Computed values

Cu_Zn in zinc oxide (ZnO) was studied in DFT (r2SCAN) (remark: at or just beyond a band edge in HSE06), where its acceptor level (0/-) above Ev equals 1.64 eV. When ZnO (P63mc) is measured, the defect level below the conduction band is 0.17 eV (for Cu, acceptor, approximate). Li_Mg in MgZnO₂ (Pmc2₁, No. 26) was studied in r2SCAN with HSE06 band edges (remark: further charges may be stable), where its acceptor level (0/-) above Ev equals 1.21 eV and its acceptor level (0/-) below Ec equals 2.65 eV. V_F in Rb₂ThF₆ (P6̄2m, No. 189) (site 3g at 0.67 0 0.5) was studied in hybrid DFT (HSE06) (remark: further charges may be stable), where its donor level (+/0) above Ev equals 7.27 eV, its donor level (+/0) below Ec equals 1.45 eV, its acceptor level (0/-) above Ev equals 8.61 eV and its acceptor level (0/-) below Ec equals 0.12 eV. Within r2SCAN+rVV10 with HSE06 band edges, v_Sn in Ag₂HgSnS₄ (I4̄2m, No. 121) (remark: further charges may be stable) is found to have a transition level (2+/0) above Ev of 0.58 eV and a transition level (2+/0) below Ec of 0.37 eV. Hᵢ in monoclinic Ba₂BiSbO₆ was studied in r2SCAN with HSE06 band edges, where its transition level (+/-) above Ev equals 2.38 eV and its transition level (+/-) below Ec equals 0.43 eV. Within hybrid DFT (HSE06), v_I in Tb₇RhI₁₂ (R3̄, No. 148) (site 18f at 0.02 0.59 0.16) (remark: 4f levels left out) is found to have a donor level (+/0) above Ev of 0.22 eV and a donor level (+/0) below Ec of 0.23 eV. V_Si in Cd₂GeSiP₄ (I4̄, No. 82) was studied in hybrid DFT (HSE06) (remark: further charges may be stable), where its transition level (2+/0) above Ev equals 0.43 eV, its transition level (2+/0) below Ec equals 1.66 eV, its transition level (0/2-) above Ev equals 1.69 eV, its transition level (0/2-) below Ec equals 0.39 eV, its transition level (2-/4-) above Ev equals 2.05 eV and its transition level (2-/4-) below Ec equals 0.03 eV. F_Se in HgZnSe₂ (Pna2₁, No. 33) (site 4a at 0.07 0.61 0.65) was studied in r2SCAN+rVV10 with HSE06 band edges, where its transition level (+/-) above Ev equals 0.92 eV and its transition level (+/-) below Ec equals 0.15 eV. Within r2SCAN with HSE06 band edges, Cl_O in GeAs₂O₄ (P2₁/c, No. 14) (site 4e at 0.46 0.11 0.75) (remark: further charges may be stable) is found to have a transition level (+/-) above Ev of 2.08 eV and a transition level (+/-) below Ec of 1.90 eV. Within hybrid DFT (HSE06), Nᵢ in ScWN₃ (R3c, No. 161) is found to have a transition level (5+/+) above Ev of 1.78 eV, a transition level (5+/+) below Ec of 0.66 eV, a transition level (+/-) above Ev of 1.90 eV and a transition level (+/-) below Ec of 0.54 eV. O on As's site in MgAs4 (P41212) (site 8b at 0.02 0.9 0.13) was studied in DD-RSH-CAM, where its donor level (+/0) above Ev equals 0.41 eV, its donor level (+/0) below Ec equals 1.06 eV, its acceptor level (0/-) above Ev equals 0.77 eV and its acceptor level (0/-) below Ec equals 0.70 eV. Within r2SCAN with HSE06 band edges, v_Bi in perovskite BiRhO₃ (remark: further charges may be stable) is found to have a triple acceptor level (2-/3-) above Ev of 0.08 eV and a triple acceptor level (2-/3-) below Ec of 1.63 eV. S_As-v_As in gallium arsenide (GaAs) was studied in DFT (r2SCAN) (remark: the host may rearrange around S_As–v_As(0); S_As–v_As(-1) can rearrange into a lower defect; the host may rearrange around S_As–v_As(-1); S_As–v_As can rearrange into a lower defect), where its acceptor level (0/-) above Ev equals 1.02 eV. Within r2SCAN+rVV10 with HSE06 band edges, P_S in Ge₂S₃ (Pnma, No. 62) (site 4c at 0.03 0.25 0.4) (remark: further charges may be stable) is found to have a transition level (+/-) above Ev of 0.08 eV and a transition level (+/-) below Ec of 0.91 eV. Y_Sn-Y_Sn in alpha-tin monoxide was studied in DFT (r2SCAN), where its transition level (2+/0) above Ev equals 0.16 eV. Cu_Zn in stannite Cu₂ZnSiTe₄ (I4̄2m, No. 121) was studied in r2SCAN+rVV10 with HSE06 band edges, where its acceptor level (0/-) above Ev equals 0.04 eV and its acceptor level (0/-) below Ec equals 0.99 eV. N_C-v_C in 4H-silicon carbide was studied in hybrid DFT (HSE06), where its triple donor level (3+/2+) above Ev equals 1.13 eV, its triple donor level (3+/2+) below Ec equals 2.01 eV, its double donor level (2+/+) above Ev equals 1.26 eV, its double donor level (2+/+) below Ec equals 1.88 eV, its donor level (+/0) above Ev equals 1.74 eV and its donor level (+/0) below Ec equals 1.40 eV. Within hybrid DFT (HSE06), F_S in Cd₄Te₂SeS (I4̄2m, No. 121) is found to have a donor level (+/0) above Ev of 1.36 eV and a donor level (+/0) below Ec of 0.01 eV. Within hybrid DFT (HSE06), F_Te in MgCd₂Te₃ (Cc, No. 9) (site 4a at 0.38 0.42 0.13) is found to have a transition level (+/-) above Ev of 1.59 eV and a transition level (+/-) below Ec of 0.56 eV. Within DD-RSH-CAM, v_Hg in HgGa₄Sb₄Te (R3m, No. 160) is found to have an acceptor level (0/-) above Ev of 0.02 eV, an acceptor level (0/-) below Ec of 0.66 eV, a double acceptor level (-/2-) above Ev of 0.08 eV and a double acceptor level (-/2-) below Ec of 0.60 eV. Within r2SCAN+rVV10 with HSE06 band edges, Mg vacancy in Mg2CdZnSe4 (I-42m) (remark: further charges may be stable) is found to have a transition level (2+/0) above Ev of 0.59 eV, a transition level (2+/0) below Ec of 2.13 eV, a double acceptor level (-/2-) above Ev of 1.55 eV and a double acceptor level (-/2-) below Ec of 1.17 eV. Within DD-RSH-CAM, Ga_Ge in cesium hexachlorogermanate (Cs₂GeCl₆) (Fm3̄m, No. 225) is found to have a transition level (+/-) above Ev of 2.56 eV and a transition level (+/-) below Ec of 2.94 eV. Mo vacancy in Sr2ZnMoO6 (I4/m) was studied in DD-RSH-CAM, where its transition level (4+/3+) above Ev equals 0.72 eV, its transition level (4+/3+) below Ec equals 3.98 eV, its transition level (2-/6-) above Ev equals 3.20 eV and its transition level (2-/6-) below Ec equals 1.49 eV. V_Bi in TbBi₂O₄Br (P4/mmm, No. 123) was studied in r2SCAN with HSE06 band edges (remark: further charges may be stable; 4f levels left out), where its double donor level (2+/+) above Ev equals 0.58 eV, its double donor level (2+/+) below Ec equals 1.69 eV, its transition level (+/3-) above Ev equals 0.90 eV and its transition level (+/3-) below Ec equals 1.38 eV.